Computed values

Measurements on GeTe (R3m) find an optical gap of 0.5 eV. With PBE0, we obtain for α-GeTe in R3m, rhombohedral a theoretical band gap of 1.2 eV.

Calculations on BiSbS2I2 in Pmn21, orthorhombic (+0.5% uniaxial strain along [100]) with HSE06+D3(BJ) yield a theoretical band gap of 2.3 eV.

With DFT-PBEsol, we obtain for Cd3MgZn2O6 in P31m a theoretical band gap of 0.3 eV.

Calculations on Nb3RuCN2 in I4mm (at 6 GPa) with DFT (LDA) yield a theoretical band gap of 0.0 eV.